DFT results

When the reaction Ru(tmm)* + O* → Ru* + CH2C(CH2)CH2O* on Ru(10-15) (tmm: trimethylenemethane) is calculated with r2SCAN+rVV10//rev-vdW-DF2 (remark: this method puts whole depositions too far uphill), the reaction energy for separately adsorbed reactants and products is 1.21 eV. We ran RPBE//rev-vdW-DF2 on Mo(321): NCCN* → 2 CN* (remark: not checked against measurements) and found that its reaction energy for separately adsorbed reactants and products is -1.43 eV.